Simulation summary

monoclinic Cu2S5Sb2 [#12] by rVV10 (remark: without LO-TO splitting) -> highest zone-center phonon 306 cm⁻¹
tetragonal MgPd3Sc2 [#123] by PBEsol (remark: without LO-TO splitting) -> highest zone-center phonon 297 cm⁻¹
monoclinic Mo8Nb2W [#12] by PBEsol (remark: without LO-TO splitting) -> highest zone-center phonon 265 cm⁻¹
monoclinic CdISb [#11] by rVV10 (remark: without LO-TO splitting) -> highest zone-center phonon 173 cm⁻¹
AgSbS2 [P2/c] by PET-OMAD-S (machine-learned potential) (remark: without LO-TO splitting) -> highest zone-center phonon 242 cm⁻¹
tetragonal CdCoMnSi [#99] by MACE-MPA-0 (machine-learned potential) (remark: without LO-TO splitting) -> highest zone-center phonon 298 cm⁻¹
tetragonal ordered Mg0.2Cd0.8Se [#82] by PET-OMat-S (machine-learned potential) (remark: without LO-TO splitting) -> highest zone-center phonon 263 cm⁻¹
tetragonal FePtSc2 [#123] by PBEsol (remark: without LO-TO splitting) -> highest zone-center phonon 347 cm⁻¹